HSE06 hybrid DFT predicts that lone Sn in HfO2 at Δμ(O) = −3 eV has a trap depth Et for the first electron of 0.812 eV, an optical ionization energy of the first trapped electron of 2.05 eV, an effective Hubbard U of the defect of -0.352 eV and an Eb of 0.000 eV.